Formula; Symmetry; Method; Quadrupole coupling size (S) [MHz]; Highest NQR line (S) [MHz]
C7H9NO6S; P-1; r2SCAN+rVV10; 8.03; 4.09